When LiCuGa2Se4 in I-4 (uniaxially strained by +1.5% along [110]) is calculated with TASK, the theoretical bandgap energy is 1.87 eV.
When ordered In0.5Ga0.5S0.75Se0.25 in P3m1 (external pressure of 4.5 GPa) is calculated with r²SCAN50, the theoretical bandgap energy is 3.78 eV.
We ran HISS on LiY2RuO6 in P2_1/c (remark: not the ground state) and found that its theoretical bandgap energy is 3.28 eV.
We ran r²SCAN0 on LaNbSe4 in I4_1/a and found that its theoretical bandgap energy is 2.40 eV.
We ran HSE on Pb3CdSSe3 in Imm2 (biaxial ε_∥ = +0.5%, (001) plane) and found that its theoretical bandgap energy is 1.37 eV.
We ran N12-SX on ordered AuAlS0.5Se1.5 in C2 and found that its theoretical bandgap energy is 2.67 eV.
When CaAlGa3O7 in P1 (+2% uniaxial strain along [010]) is calculated with HSE, the theoretical bandgap energy is 4.75 eV.
When TiSi3C4 in P-4m2 is calculated with GGA-PBEsol, the theoretical bandgap energy is 0.98 eV.
When 4H-zinc sulfide in P6_3mc (uniaxially strained by +1% along [0001]) is calculated with HSE, the theoretical bandgap energy is 3.24 eV. In the lab, unstrained ZnS (4H, P63mc) shows a band gap of 3.85 eV.
When Hf3SeS in Cmcm is calculated with DFT-LDA, the theoretical bandgap energy is 0.00 eV.
We ran PBEsol0 on BaSr4N2Se2 in C2/m and found that its theoretical bandgap energy is 2.21 eV.
We ran BEEF-vdW on GeBi4Te7 in P-3m1 (under +3% shear between [1-100] and [0001]) and found that its theoretical bandgap energy is 0.67 eV. Experiment gives unstrained GeBi4Te7 (P-3m1) a band gap of 0.21 eV (electrical resistivity).
When Hf3Si2 in P4/mbm is calculated with AM05, the theoretical bandgap energy is 0.00 eV.
When Be4Se3O in P-43m (uniaxially strained by +1% along [110]) is calculated with SOGGA11-X, the theoretical bandgap energy is 4.38 eV.
When Ti6Al2C in Fm-3m is calculated with GGA-PBEsol, the theoretical bandgap energy is 0.00 eV.
When ordered Lu2Pt2Al0.5Ga0.5 in C2/m is calculated with HISS, the theoretical bandgap energy is 0.00 eV.